{"formula": "cubic AsGa", "case": "S-Sn pair (SAs–SnGa), charge 0, atom: S with 3 Ga at 2.36 to 2.37 Å, part of the defect", "xc": "r2SCAN", "ground-state Bader charge of S [e]": -0.91}
{"formula": "homogeneous gas-phase protolytic reaction between Ti(NH2)3Br and NH3 producing Ti(NH2)4 and HBr", "xc": "ωB97X-D3(BJ)", "bond length r(Ti–Br) (reactant 1, reacting bond) [Å]": 2.39, "BO_Mayer(Ti–Br) of the reacting bond in reactant 1": 0.95, "q(Ti) (Hirshfeld, reactant 1) [e]": 0.52, "R_H–N (reacting bond in reactant 2) [Å]": 1.01, "H–N Mayer bond order in the second reactant (reacting bond)": 1.00}
{"formula": "beta-Si3N4 (0001) surface bearing 6.0 NH2 and 6.0 NH per nm²", "case": "etch step (*N)2(*NH)SiF + HF(g) + NH3(g) → (*N)(*NH)SiF2 + *NH + NH3(g) (HF breaking the Si-N back bond (to *N), with NH3 as the proton's relay), 1.50 nm² supercell", "xc": "ωB97M-V//r²SCAN+rVV10 with a CCSD(T) cluster correction", "remark": "not checked against measurements", "energy of the separated products relative to the separated reactants [eV]": 0.16, "ΔE from separated reactants to adsorbed products, prior to desorption [eV]": -0.06}
{"formula": "P42/nmc-phase Hf0.5Zr0.5O2 whose cation sites are 18.8% Tb and whose O sites are 4.69% vacant, the vacancies compensating the dopant", "case": "fully relaxed, single Hf13Zr13Tb6O61 SQS", "xc": "PBEsol", "remark": "not checked against measurements; the tetragonal cell is distorted, and is tetragonal only on average; nearer to cubic than to tetragonal; 4f levels left out", "theoretical Eg (counting any defect levels) [eV]": 3.90}
{"formula": "rearranged configuration of a-SiO2 with surface OH after HF adsorption at 5.5 molecules/nm²", "case": "removal of one surface atom as SiF4(g), 1.45 nm² supercell", "xc": "r²SCAN+rVV10", "remark": "not checked against measurements; a rebuilt layer, which a real surface needn't reach; an upper bound; one patch of a glass that a learned potential made", "ΔE_rem (minimum over sites found, any ligands supplied by the surface) [eV]": 2.74}
{"formula": "Si-doped GaP (F-43m, 3.9×10²⁰ cm⁻³, 1.56% of P sites substituted)", "case": "neutral dopants on a regular lattice, r2SCAN cell of the dopant-free crystal, SOC off", "xc": "LAK on r²SCAN geometries", "remark": "not checked against measurements", "doping-induced valence band edge shift (aligned at the host cores) [eV]": 0.127, "Bloch character retained by the valence band edge [%]": 82, "VBM weight on Si [%]": 5.8, "host-core-aligned shift of the conduction band minimum (CBM) with doping [eV]": 0.022, "unfolded weight at the conduction band edge Ec [%]": 99, "silicon character of the conduction band edge [%]": 0.3}
{"formula": "amorphous form of In2O3", "case": "O atom (bonded to 4 In; 3.41 Å from the defect) at an O vacancy (charge +2; the missing O was bonded to 4 In; nearest metals In at 2.3 Å, In at 2.5 Å, In at 2.5 Å, In at 2.7 Å and In at 3.7 Å)", "xc": "r2SCAN", "remark": "not checked against measurements; a learned potential made the glass; without the cell's charged background, about 0.2 eV higher per unit of positive charge; with the core hole its sign may differ", "initial-state chemical shift of the O 1s binding energy from its mean in the defect-free film [eV]": 0.51, "initial-state O 1s core-level binding energy shift relative to the same atom in the defect-free structure [eV]": 0.26}
{"formula": "reactant complex of the gas-phase abstraction Ru(Me-amd)2(CO)2 + CH3 → Ru(CH3NC(CH3)NCH2)(Me-amd)(CO)2 + CH4", "case": "doublet; Me-amd: N,N'-dimethylacetamidinate", "xc": "PBE0-D3(BJ)//ωB97X-D3(BJ)", "remark": "not checked against measurements", "ΔH(298 K) relative to separated reactants [kJ mol⁻¹]": -5.3}
{"formula": "lutetium-doped ZrO2, antipolar orthorhombic phase (Pbca), 6.25% of cation sites doped, 1.56% of oxygen sites vacant as compensation", "case": "epitaxially strained to the (001) plane of the polar phase at +2% biaxial strain, in its own lowest-energy orientation, single Zr30Lu2O63 SQS", "xc": "r²SCAN+rVV10", "remark": "not checked against measurements", "shortest edge length of the pseudo-cubic unit cell [Å]": 4.967, "bpc (apc ≤ bpc ≤ cpc) [Å]": 5.172, "longest pseudocubic lattice constant [Å]": 5.380}
{"formula": "ordinary near-interface O atom in the SiO2/Si(110) system", "case": "0.7 Å into the amorphous SiO2 from interface 1, total charge +1, reaction: H in a bond of the channel → H on the interface's O", "xc": "HISS", "remark": "one path at one site in one model; the reactants have a lower arrangement; not checked against measurements", "ETS − EIS [eV]": 1.58, "energy of the final state relative to the initial state [eV]": -0.05}
{"formula": "amorphous Ta2O5 with 4.7 OH per nm²", "case": "surface Ta atom (bonded to 5 O, and to N of the adsorbate; 3.8 Å below the adsorbate-free surface's top heavy atom) beside intact adsorbed aniline, coverage 0.79 per nm²", "xc": "r²SCAN+rVV10", "remark": "one small patch, and a learned potential made the glass; the surface is metastable, as it has a lower form", "length of the shortest tantalum–oxygen bond [Å]": 1.87, "d_max(Ta–O) [Å]": 2.00, "surface–adsorbate Ta–N bond length [Å]": 2.44}
{"formula": "hexagonal wurtzite Al0.67Sc0.33N(0001) slab between the Ti-terminated (111) surfaces of two TiN electrodes shorted together", "case": "8 cation planes thick, ordered alloy with zigzag chains of the rarer cation, rock-salt TiN strained to fit the film, abrupt single-domain model, with 1/3 N removed and 1/3 O added for each outermost cation at its top interface, polarized toward the top interface, at the interface that the polarization points away from", "xc": "r²SCAN+rVV10", "remark": "not checked against measurements; the electrode is strained by up to 5.6%", "Sc(film)–Ti(electrode) contacts per unit interface area [per nm²]": 14.5, "shortest contact distance between film Sc and electrode Ti atoms [Å]": 2.69, "⟨d⟩ of Sc(film)–Ti(electrode) contacts [Å]": 3.18}
{"formula": "clean GaSb(110)", "case": "etch step (*Br)(*SbH)GaBr2 → the surface without it + GaBr3(g) (GaBr3 leaving; once the site has reacted with 3 HBr), 1.58 nm² supercell", "xc": "HSE06-D3(BJ)//r²SCAN+rVV10", "remark": "not checked against measurements", "ΔE_rxn including desorption of the products [eV]": 1.80}
{"formula": "wurtzite BeO", "case": "substitutional Rh impurity at the Be site (RhBe)", "xc": "DD-RSH-CAM", "remark": "less sure for a partly filled d or f shell; the carriers may be the host's own; a charge may not be stable; the host's gap may be too wide", "(+3/+2) level relative to the valence band maximum [eV]": 1.13, "(+3/+2) level's depth below the conduction band minimum [eV]": 10.53}
{"formula": "gaseous C6H18AsCl2NSi2 (SMILES C[Si](C)(C)N([As](Cl)Cl)[Si](C)(C)C)", "case": "from the crystal with space group P-1, Z = 2 per primitive cell", "xc": "rev-vdW-DF2", "dipole moment μ [D]": 3.81, "lowest normal-mode frequency (harmonic) [cm^-1]": 28, "mean r(As–Cl) [Å]": 2.248, "mean r(As–N) [Å]": 1.840, "mean r(Si–N) [Å]": 1.788, "mean r(Si–C) [Å]": 1.878}
{"formula": "reaction Ir(EtCp)(CO)2* → Ir(CO)2* + (EtCp)* on Ir(111)", "xc": "harmonic transition-state theory on r²SCAN+rVV10//rev-vdW-DF2", "remark": "the same calculation in rev-vdW-DF2 missed its lab check on barriers; an adsorbate's ring lies on the surface, and has nearly left its metal", "log10 of the forward rate coefficient in s⁻¹ at 200 °C": 9.0, "log10 of the forward rate coefficient in s⁻¹ at 300 °C": 9.7, "log10 of the forward rate coefficient in s⁻¹ at 400 °C": 10.2}
{"formula": "amorphous In-Ga-Zn oxide (In:Ga:Zn = 2:1:1)", "case": "O atom (bonded to 4 In; 3.34 Å from the defect) at an O vacancy holding one H (charge -1; as H on metal; the missing O was bonded to 1 In, 2 Ga and 1 Zn; nearest metals Ga at 1.6 Å, Ga at 1.6 Å, Zn at 2.1 Å, In at 2.1 Å and In at 3.7 Å)", "xc": "LAK on r²SCAN geometries", "remark": "such values missed their lab check; a learned potential made the glass; it may ionize in a larger cell; metals trap two of the electrons, and in HSE06 such forms are almost never as stable as charge +1", "¹⁷O quadrupole coupling C_Q (eQV_zz/h) [MHz]": -2.35}
{"formula": "Br-doped wurtzite CdS (P6₃mc) with 6.25% of the S sites replaced by Br (1.2×10²¹ cm⁻³)", "case": "periodically arranged neutral impurities, cell dimensions from r2SCAN+rVV10 for the undoped crystal, no spin-orbit interaction", "xc": "TASK on r²SCAN geometries", "remark": "not checked against measurements", "Fermi level relative to the conduction band minimum of the undoped host at the same electron concentration with a jellium background [eV]": 1.227}
{"formula": "gallium zinc oxide (amorphous, 1 Ga per 1 Zn)", "case": "Ga atom (bonded to 4 O; 3.15 Å from the defect) at interstitial H (charge +1; as a hydroxyl; nearest metals Zn at 2.4 Å, Ga at 2.4 Å, Zn at 2.4 Å, Ga at 2.6 Å and Zn at 3.0 Å)", "xc": "HSE06 on r²SCAN geometries", "remark": "such values missed their lab check; a learned potential made the glass", "quadrupole interaction constant C_Q of the ⁷¹Ga nucleus [MHz]": -10.6}
{"formula": "monoclinic O2Zr", "sg": "P2_1/c", "case": "substitutional As impurity at the O site (AsO), 3-fold O site, q = +5, relaxed to an off-site As_i–V_O-like geometry", "xc": "PBEsol (partly with r²SCAN force constants) + T-matrix", "remark": "not checked against measurements; the defect's scattering is probably a little low; a charged defect's resonance can depend on the cell's size; the host's anharmonic force constants fit less well than usual", "ν_res, lowest resonant scattering frequency of phonons, sharp or broad, from phase shifts [THz]": 1.9}
{"formula": "Si(100)-(2×1), with one F on each dimer atom", "case": "N atom (in C6H16NSi; bonded to 2 C and Si) of reacted SiH3(NiPr2) (split into C6H16FNSi (with F from the slab, with no bond to the surface) and H (on Si)), coverage 0.85 per nm²", "xc": "r²SCAN on r²SCAN+rVV10 geometries", "remark": "other products may be lower", "Bader charge on N in the ground state [e]": -1.56, "QTAIM charge of N in the presence of the core hole, including the hole's charge [e]": -1.33, "Bader electrons gained by the adsorbate upon core-hole creation (overestimates the charge transfer)": 0.09}
{"formula": "regular Al–O bond, near-interface, Al2SiO5 on GaN(0001)", "case": "1.4 Å into the amorphous Al2SiO5 from interface 1, the Ga face, (0001), of GaN against Al2SiO5, total charge 0, reaction: among the atoms of Al-O + HF, a step that breaks O-H, O-Al, O-Al, Al-F, Al-O and Al-F and forms O-H, Al-O, Al-F and Al-O", "xc": "r²SCAN+rVV10", "remark": "one path at one site in one model; an end point may not be fully relaxed; the path dips below its end; not checked against measurements", "final-state energy on the reaction path, measured from the unreacted neutral site and isolated HF [eV]": 0.41}
{"formula": "non-crystalline In–Ga–Zn oxide with [In]:[Ga]:[Zn] = 10:1:1", "case": "O atom (bonded to 2 In and 1 Ga; 2.69 Å from the defect) at an O vacancy holding two H (charge 0; as two H on metals; the missing O was bonded to 3 In and 1 Ga; nearest metals Ga at 1.8 Å, In at 2.3 Å, In at 2.4 Å, In at 2.5 Å and In at 3.6 Å)", "xc": "HSE06 on r²SCAN geometries", "remark": "such values missed their lab check; a learned potential made the glass; includes a lasting rearrangement of the glass", "¹⁷O quadrupole coupling C_Q (eQV_zz/h) [MHz]": 3.77}
{"formula": "gas-phase protolysis Ni(EtCp)2 + HCOOH → Ni(EtCp)(HCOO) + EtCpH", "case": "EtCpH: 1-ethylcyclopentadiene", "xc": "transition-state theory with Eckart tunneling on r²SCAN-D4//ωB97X-D3(BJ)", "remark": "the same calculation in ωB97M-V missed its lab check on rates", "log₁₀ of the rate coefficient in cm³ molecule⁻¹ s⁻¹ at 100 °C in the high-pressure limit": -20.9, "log₁₀ of the rate coefficient in cm³ molecule⁻¹ s⁻¹ at 200 °C in the high-pressure limit": -19.6, "log₁₀ of the rate coefficient in cm³ molecule⁻¹ s⁻¹ at 300 °C in the high-pressure limit": -18.8, "log₁₀ of the rate coefficient in cm³ molecule⁻¹ s⁻¹ at 400 °C in the high-pressure limit": -18.2}
{"formula": "indium gallium oxide (amorphous, 1 In per 2 Ga)", "case": "O atom (neighbours Ga at 1.82 Å (which has 5 O), Ga at 1.89 Å (5 O), Ga at 2.04 Å (5 O)), quenched structure 3, no defects", "xc": "LAK ΔSCF on r²SCAN geometries", "remark": "not checked against measurements; a learned potential made the glass", "O 1s binding energy relative to the average for oxygen in the defect-free film [eV]": -0.19}
{"formula": "MgSe2Zn", "sg": "P-4m2", "case": "substitutional Cd impurity at the Mg site (CdMg), ordered alloy", "xc": "DD-RSH-CAM", "remark": "a charge may not be stable; a further charge may be stable", "highest stable charge state [e]": 2, "minimum stable charge q_min [e]": 0.00}
{"formula": "amorphous Nb2O5 network", "case": "reaction Nb-O + HF → Nb-F + H-O of one molecule with one Nb-O bond, prior to adsorption, one representative bond of length 1.9 Å between the Nb to be attacked (bound to 6 O) and the leaving O (bound to 3 Nb, at 106° and 131° to the bond)", "xc": "r²SCAN+rVV10", "remark": "a learned potential made the glass", "net charge on the attacked Nb by Bader partitioning [e]": 2.82, "partial charge (Bader) on the leaving O [e]": -1.20}
{"formula": "monoclinic HfO2", "sg": "P21/c", "case": "Sc on Hf's site next to Y on Hf's site, charge 0, atom: Y with 7 O at 2.17 to 2.36 Å, part of the defect", "xc": "r2SCAN", "ground-state Bader charge of Y [e]": 2.24}
{"formula": "near-interface V_O, amorphous SiO2 on 1L MoS2", "case": "interface 2, depth 5.5 Å into a-SiO2, 2 silicon neighbors", "xc": "HSE06+D3(BJ)", "remark": "one site in one model; not converged with the cell's size; this method missed its lab check", "effective correlation energy U_eff at charge state +1 [eV]": -1.78}
{"formula": "isolated P adatom on Rh(111)", "xc": "RPBE", "remark": "the same calculation in r2SCAN+rVV10 missed its lab check on barriers", "lowest hopping diffusion barrier [eV]": 0.431}
{"formula": "the gas-phase protolysis RuCl4 + N2H4 → Ru(NH2NH)Cl3 + HCl", "xc": "ωB97X-D3(BJ)", "R_H–N (reacting bond in reactant 2) [Å]": 1.02, "H–N Mayer bond order in the second reactant (reacting bond)": 0.99}
{"formula": "amorphous InGaZnO4 (cooled at 270 K/ps)", "case": "O atom (neighbours Ga at 1.83 Å (which has 4 O), Ga at 1.93 Å (5 O), Ga at 2.08 Å (5 O)), defect-free, quenched sample 5, 1 eV broadening, energy scale calibrated to ZnO's measured peak", "xc": "r²SCAN with half a core hole", "remark": "not checked against measurements; a learned potential made the glass", "O K-edge XANES peak height (absolute cross section, peak 1 of 4) [Mb]": 1.03, "O K-edge absorption cross section at the 2nd of 4 peaks [Mb]": 1.09, "absolute height of the 3rd of 4 oxygen K-edge absorption peaks [Mb]": 0.89, "O K-edge XAS peak cross-section (peak 4 of 4) [Mb]": 0.89}